Simulation summary

| compound | symmetry | system | theory | remark | result |
|---|---|---|---|---|---|
| KMnCl3 (potassium manganese chloride) | I4/mcm | neutral vacancy on the Cl sublattice (V(Cl)) (2-fold site), 30-atom cell | LDA | doubtful | net spin magnetic moment per cell 0.000 μ_B; maximum local spin moment 4.175 μ_B |
| CsCuS4 | P212121 | S-site Sb (Sb(S)) (next to 1 Cu and 1 S), 1 in 32 | PBEsol | - | unit-cell edge length a 5.192 Å; b 8.821 Å; lattice parameter c 13.56 Å; ⟨d⟩ from the doped site to its 2 NNs 2.463 Å; change in cell volume per atom 1.657 % |
| Cs2PbCl2At2 (100) | I4/mmm | 8.5 Å film | HSEsol | - | calculated lowest direct band-gap energy E_dir 2.942 eV |
| Zr4GeC2S | P-6m2 | (11-20) surface, 8.4 Å film | rMS-RPBEl | doubtful: it includes the strain energy of another functional's geometry | surface energy γ 2.01 J m⁻² |
| URuB4 (010) | Cmmm | 14.0 Å film | r2SCAN+rVV10 | - | surface energy γ 3.26 J m⁻² |
| Ga2GeTe | I-42d | (110) surface, 12.6 Å film | r2SCAN | - | ionization energy 4.81 eV |
| BaZrWN4 (110) | P21/m | 8.0 Å film | HSE06 | - | average nearest-neighbor distance ⟨d_NN⟩ 1.996 Å; film thickness (nucleus to nucleus) 7.618 Å; minimum distance between any two atoms 1.805 Å |
| Hf2NbGe | P4/mmm | (110) surface, 7.4 Å film | r2SCAN | - | calculated electronic band gap 0.00 eV |
| SrPb2SnO | P4/mmm | - | PBEsol | doubtful: the cell and its end members may not have kept one structure | alloy formation enthalpy from the Pm-3m parent compounds Sr3SnO and Pb3SnO -85.63 meV atom⁻¹ |
| Y3Sb2Te | - | (10-10)-cut slab, about 11 Å thick ({211} on the underlying cubic axes), with Lu for the outermost Y | HSE06 | - | density of electronic states g(E) within roughly 0.2 eV on either side of the Fermi level 0.500 states/eV per atom |
| CoPtNiAl | R3m | - | PBEsol | - | compression modulus 198 GPa |
| Ta2NbAsP2 | - | (010)-cut slab, about 15 Å thick ({10-10} on the underlying hexagonal axes) | HSE06 | - | density of electronic states g(E) within roughly 0.2 eV on either side of the Fermi level 0.191 states/eV per atom |
| Li2Al2SeS3 | C2 | - | BEEF-vdW | - | electron band mass 0.44 mₑ |
| Nb2Pt2Ag5Pd3 | Cm | - | PET-MAD-S 1.6 (machine-learned potential) | - | Voigt–Reuss–Hill shear modulus 41.74 GPa; VRH-averaged elastic modulus E 113.5 GPa; maximum phonon frequency at Γ (simulation cell) 198.0 cm^-1; alloy formation enthalpy from the Cmmm parent compounds NbPtPd4 and NbPtAg4 -9.560 meV atom⁻¹; VRH Poisson's ratio 0.359; aggregate compressional wave velocity V_P 3.956 km s⁻¹ |
| Zr2NiZn3 | - | (10-10) film, about 9 Å thick (on the ordered crystal's own axes), with Ag for the outermost Zn | HSE12 | - | density of electronic states g(E) within roughly 0.2 eV on either side of the Fermi level 0.421 states/eV per atom; spin polarization P close to the Fermi level 10.05 %; maximum local spin moment 0.857 μ_B |
| TiNiGe | P-62m | Ni-site Zn (Zn(Ni)), 16.7% Zn | LDA | doubtful: the average over energy may be far from the value at the Fermi level itself, and can even change the other way | density of electronic states g(E) within roughly 0.4 eV on either side of the Fermi level 0.713 states/eV per atom |